We ran r2SCAN on Cu6AuGe [P-6m2] and found that its formation energy from the elements is -0.01 eV/atom.

As measured, In2Ge2O7 (C2/m) has a band gap of 4.43 eV. We ran GW (G0W0 from r2SCAN) on thortveitite-type indium germanate [#12] (start: r²SCAN) and found that its calculated band gap is 4.57 eV.

When V₈NaO₁₄ [#26] is calculated with r2SCAN (remark: the magnetic order is undecided), the magnetic moment per atom is 0.22 μB per atom.

We ran r2SCAN on GeSi₂₉N₄₀ [#6] and found that its average volume per atom is 10.5 Å³ per atom.

When AgCdInS3 [Cm] is calculated with r2SCAN+rVV10, the volumetric mass density is 4.86 g/cm3, the energy relative to the most stable decomposition products is 20 meV atom⁻¹ and the E_coh is 3.34 eV/atom.

We ran r2SCAN+DMFT at 600 K, paramagnetic on pyrochlore Mo₂Gd₂O₇ (double counting: following, kelvin: 600) and found that its Eg (DMFT, paramagnetic) is 0.0 eV, its largest dynamically screened local magnetic moment along a single axis in the paramagnetic phase (DMFT) is 1.70 μB and its largest DMFT instantaneous local moment m_inst along the spin quantisation axis is 2.15 μB.

We ran r2SCAN on ZnLa₂O₄ [#62] and found that its average volume per atom is 17.2 Å³ per atom.

When Fe on Si's site in 8H-SiC [P63mc] is calculated with r2SCAN, against HSE06's band edges, the donor CTL below the CB minimum is 1.71 eV, the acceptor energy level EA measured from the top of the valence band is 1.50 eV, the depth of the deepest CTL from the closest band edge is 1.15 eV, the defect-related photoluminescence (PL) peak energy is 1.50 eV and the classical capture barrier height in the configuration coordinate diagram is 2.68 eV.

When CoV [#221] (double counting: fixed, kelvin: 600) is calculated with r2SCAN+DMFT at 600 K with a fixed double counting, paramagnetic, the Eg (DMFT, paramagnetic) is 0.0 eV.

When Fe (Im-3m) is measured, the work function is 4.4 eV (photoelectric). We ran r2SCAN on the (211) surface of bcc Fe [Im-3m] and found that its work function is 4.03 eV.

We ran r2SCAN on NbCu₂KS₄ (010) [#40] and found that its E_vac − E_VBM is 4.77 eV.

When Ti₃₂C₁₆ON₁₆ [#160] (non-spin-polarized) is calculated with r2SCAN, the formation energy from the elements is -1.45 eV/atom.

When Mo₄Sm₂BaO₁₆ [#15] is calculated with r2SCAN, the K0 is 53 GPa.

We ran r2SCAN on Ag₂P₃ [#12] and found that its hydrogenic donor binding energy is 21.5 meV, its effective donor Bohr radius aD is 21.5 angstrom and its static relative permittivity εr screening a point charge is 15.0.

When a neutral N vacancy in Ca3PdN [Pnma] is calculated with r2SCAN, the change in net magnetic moment per vacancy is 0.05 μB.

We ran TDDFT on the F centre (PBE0, in an embedded cluster) on LiKSe [#129] and found that its average TD-DFT excitation energy of the F-center absorption band is 2.56 eV, its photon energy hν of the lowest F-centre band component (TDDFT) is 2.393 eV and its splitting of the F-center band components at the TD-DFT level is 0.24 eV.

When HfGe [#62] is calculated with PBEsol, the magnetic moment per atom is 0.00 μB per atom.

We ran the study of a defect (r2SCAN+rVV10, against HSE06's band edges) on Sb on Te's site in TeF4 [P212121] and found that its defect formation energy at mid-gap under the most favorable growth conditions is 0.30 eV.

When YOS [#64] is calculated with r2SCAN, the average volume per atom is 16.6 Å³ per atom.

When Ga₂Y₅Sb [#140] is calculated with HSE06, the calculated band gap is 0.00 eV.

We ran r2SCAN on V₂ScK₂RbO₈ (0001) [#164] (remark: may be polar) and found that its specific surface energy is 0.81 J m-2.

We ran r2SCAN+rVV10 on NaSbBr₄ (11-1) [#13] and found that its specific surface energy is 0.19 J m-2.

When Gd₂SCl₄ [#15] is calculated with r2SCAN, the volumetric mass density is 4.85 g/cm3, the energy relative to the most stable decomposition products is 2 meV atom⁻¹ and the E_coh is 4.86 eV/atom.

We ran r2SCAN+U on Mn₂Li₆O₇ [#15] and found that its site magnetic moment (max.) is 2.52 μB, its μ_0M_s is 0.00 T and its ferromagnetic stabilization energy relative to the lowest competing magnetic order is -13 meV per magnetic atom.